Computed values

ScB<sub>7</sub>N<sub>8</sub> in Cm, monoclinic / PBE+D3(BJ) (remark: doubtful) / mean electron effective mass: 2.97 m_e
Ga3Al3AsP5 in P1, at 1 GPa / PBE / mean electron effective mass: 0.45 m_e
Zn<sub>6</sub>S<sub>5</sub>Se in P3m1, trigonal / GLLB-SC / mean electron effective mass: 0.19 m_e
LiBeSb in P6<sub>3</sub>/mmc, hexagonal / PBE (remark: doubtful) / mean electron effective mass: 0.38 m_e
Ga<sub>3</sub>Al<sub>3</sub>Sb<sub>3</sub>Bi<sub>2</sub>As in Cm, monoclinic, at p = 3 GPa / PBEsol (remark: doubtful: the gap is so narrow that the bands may be inverted) / mean electron effective mass: 0.02 m_e
ScGaO3 in C2/m, +1.12% shear strain between [001] and [010] / PBEsol / mean electron effective mass: 0.43 m_e
monoclinic zirconia in P2<sub>1</sub>/c, monoclinic / PBEsol / mean electron effective mass: 1.41 m_e
ScAlSi2O7 in C2 / LDA / mean electron effective mass: 1.48 m_e
HfSi<sub>3</sub>O<sub>8</sub> in C2, monoclinic, ε_[001] = +0.8%, uniaxial / WC / mean electron effective mass: 0.73 m_e
Zn<sub>2</sub>Al<sub>2</sub>O<sub>5</sub> in P6<sub>3</sub>/mmc, hexagonal / PBEsol / mean electron effective mass: 0.30 m_e
NaLiC<sub>2</sub> in Imm2, orthorhombic / PBE / mean electron effective mass: 0.80 m_e
Al<sub>2</sub>PAs in R3m, rhombohedral / RPBE / mean electron effective mass: 0.35 m_e
vacancy-ordered double perovskite rubidium hexabromostannate in Fm-3m, cubic, -0.5% (110) biaxial strain / PBE / mean electron effective mass: 0.38 m_e
InAlBN<sub>3</sub> in P3m1, trigonal / r²SCAN / mean electron effective mass: 0.28 m_e
LiInF<sub>4</sub> in R-3m, rhombohedral / PBE / mean electron effective mass: 0.58 m_e
BaHfSi3O9 in P-6c2, -0.8% biaxial strain in the (0001) plane / BLYP / mean electron effective mass: 0.61 m_e
Mg<sub>2</sub>TiSnO<sub>6</sub> in R3, rhombohedral, -3.6% (10-10) biaxial strain / LDA+U / mean electron effective mass: 0.69 m_e
CaCo2S4 in Fd-3m / PBEsol+U / mean electron effective mass: 0.58 m_e
zinc aluminate spinel, biaxially strained by +2.4% in the (001) plane, cell otherwise fixed / PBEsol / mean electron effective mass: 0.32 m_e
K<sub>4</sub>AgAuBi<sub>2</sub> in C2/m, monoclinic, biaxially strained by +1% in the (100) plane, cell otherwise fixed / LAK / mean electron effective mass: 0.21 m_e
PbAs2S4 in Pnma, -2.25% uniaxial strain along [001] / PBE / mean electron effective mass: 0.27 m_e
LiGaAsCl in I2<sub>1</sub>2<sub>1</sub>2<sub>1</sub>, orthorhombic / PBE / mean electron effective mass: 0.53 m_e
MgZnHf2O6 in R3 / PBE / mean electron effective mass: 0.43 m_e
GeSi<sub>3</sub>O<sub>8</sub> in C2, monoclinic, ε_[010] = -1.6%, uniaxial / PBEsol / mean electron effective mass: 0.60 m_e
Te2SiO6 in P21/c / PW91 / mean electron effective mass: 0.91 m_e
Sb<sub>2</sub>SiO<sub>5</sub> in Cmc2<sub>1</sub>, orthorhombic / mBJ / mean electron effective mass: 0.47 m_e
CSiO<sub>4</sub> in I4<sub>1</sub>md, tetragonal, ε_[110] = +1.2%, uniaxial / r²SCAN / mean electron effective mass: 0.48 m_e
WMoS<sub>2</sub>Se<sub>2</sub> in Cm, monoclinic, -1.5% (100) biaxial strain / GFN1-xTB (tight binding) (remark: doubtful: it relaxed to a cell whose proportions differ from the given one's by over 8%) / mean electron effective mass: 1.04 m_e
In<sub>2</sub>GaP<sub>3</sub> in P3m1, trigonal, uniaxial ε_[0001] = +1.5%, ε<sub>⊥</sub> = 0 / LDA / mean electron effective mass: 0.05 m_e
Cs<sub>2</sub>CdTe<sub>2</sub>O<sub>6</sub> in R-3m, rhombohedral / PBEsol / mean electron effective mass: 2.12 m_e
sodium lanthanum titanate in Amm2, orthorhombic, +2.4% (010) biaxial strain / PBEsol / mean electron effective mass: 0.83 m_e
In4GaAl3N8 in Cm / LDA / mean electron effective mass: 0.13 m_e